Calculated properties

Compound, Symmetry, Functional, Remark, Result
Ba6MoWO12, R-3, PET-MAD-S 1.6+D3(BJ) (machine-learned potential), -, elastic Debye temperature 259.1 K
AlVO4, C2/m, r2SCAN, doubtful, electron effective mass 2.91 m_e